DFT results

* Ti$_5$MoBi$_2$ (No. 139): r2SCAN+SOC electronic DOS in a window of about ±0.4 eV centered on the Fermi energy 0.861 states/eV per atom